HfRuNiSi₂ (I4̄m2), neutral Hf_Ru center, 25-atom cell, from the pure elements by r2SCAN meta-GGA => ΔE_f 2.2 eV
MgScHfFe (P4mm), (110) surface plane, 6.5 Å film by PET-OMat-S (machine-learned potential) => surface energy σ 1.2 J/m²